First-principles data

compound; case; theory; remark; result
thermal ALD of NiSi2 on Si-terminated NiSi2(111) from Ni(CH2CHCH2)Cp, then SiHCl3, then H2; doses: 10 Pa for 2 s then 100 Pa for 10 s then 100 Pa for 10 s, with 5 s purges; a mean-field microkinetic model on r²SCAN+rVV10//rev-vdW-DF2 (worse than guessing on published processes); "this model missed its lab check; growth from the precursor alone may be false; the model has no sink for the precursor's carbon, so any that stays limits growth; saturation is unsure, as dense layers rebuild the surface; self-limited growth, off the film's composition, with solid C favoured"; "net number of Ni atoms deposited per unit area per cycle at 400 °C 1.1 atoms/nm²; net number of Si atoms deposited per unit area per cycle at 400 °C 0.43 atoms/nm²"
thermal ALD process for NiSi with Ni(PF3)4 as the first precursor and SiH2I2 as the second reactant on Ni- and Si-co-terminated NiSi(111); doses: 10 Pa for 2 s then 100 Pa for 10 s, with 5 s purges; a mean-field microkinetic model on r²SCAN+rVV10//rev-vdW-DF2 (worse than guessing on published processes); "this model missed its lab check; no growth of NiSi; that may be false, as this functional puts deposition too far uphill; not yet steady"; "net number of Ni atoms deposited per unit area per cycle at 100 °C 0.00 atoms/nm²; net number of Si atoms deposited per unit area per cycle at 100 °C 0.030 atoms/nm²"
thermal ALD of Ni2Si on Ni-terminated δ-Ni2Si(100) (axes b < a < c) from Ni(Me-amd)2, then SiH2I2; doses: 10 Pa for 2 s then 100 Pa for 10 s, with 5 s purges, Me-amd: N,N'-dimethylacetamidinate; a mean-field microkinetic model on rev-vdW-DF2 (worse than guessing on published processes); "this model missed its lab check; growth from the precursor alone may be false; the precursor already loosens a ligand as it lands; the model has no sink for the precursor's carbon, so any that stays limits growth; some by-products' volatility is assumed; saturation is unsure, as dense layers rebuild the surface; by-products leave only because the model's crowding weakens their binding; unlimited, CVD-like growth from an endless supply of gas, off the film's composition, with solid C favoured"; "net number of Ni atoms deposited per unit area per cycle at 100 °C 1200 atoms/nm²; net number of Si atoms deposited per unit area per cycle at 100 °C 2400 atoms/nm²; net number of Ni atoms deposited per unit area per cycle at 200 °C 160000 atoms/nm²; net number of Si atoms deposited per unit area per cycle at 200 °C 3400 atoms/nm²; net number of Ni atoms deposited per unit area per cycle at 300 °C 140000 atoms/nm²; net number of Si atoms deposited per unit area per cycle at 300 °C 23000 atoms/nm²"